Computed values

We ran hybrid DFT (HSE06) on trigonal CoPdIrO6 [P-31c, No. 163] and found that its calculated band gap is 0.84 eV. We ran r²SCAN+rVV10 on monoclinic Bi(NO3)(SeO3) [C2/c, No. 15] and found that its energy above the hull (EAH) is 0.0 meV/atom, its E_coh is 3.88 eV per atom, its crystallographic density D_x is 5.45 g/cm^3 and its spin-orbit-corrected formation energy per atom is -0.803 eV per atom.